- SnW3Se5Te3 (space group P3m1, no. 156), on the lattice of VW3Se5Te3: TM density of states N(E) averaged over approximately EF ± 0.4 eV 0.510 states/eV per atom
- yttrium monosulfide (YS) (space group F-43m, no. 216): PBEsol density of states N(E) averaged over approximately EF ± 0.2 eV 0.527 states/eV per atom, avg. Fermi velocity vF 5.494 10⁵ m/s, ΔE relative to the B1 phase 515.5 meV per atom
- Pt2HfGe2 (space group I4/mmm, no. 139): PBEsol cell volume per atom 17.0 Å³/atom
- TiVHf2S8 (space group P-3m1): LDA (remark: doubtful: it includes the strain energy of another functional's geometry) formation enthalpy -1.40 eV atom⁻¹
- La3Cu3Sb4 (space group I-43d, no. 220), +1.5% biaxial strain in the (110) plane: HSE06 optical absorption threshold at 10 per micron 1.387 eV, spectral reflectance at 589 nm 52.27 %, real refractive index (589 nm) 4.464, k at 589 nm 2.748, real refractive index (193 nm) 1.201, k at 193 nm 2.171
- C30H15IN9 (space group P1, no. 1): vdW-DF2 calculated bandgap energy 0.00 eV
- NaGaTe2 (space group Cccm, no. 66): PET-MAD-S 1.6 (machine-learned potential) formation enthalpy -0.66 eV atom⁻¹
- Pb3Te4 (space group R-3m): vdW-DF3-opt1 (remark: doubtful: it includes the strain energy of another functional's geometry) formation enthalpy -0.21 eV atom⁻¹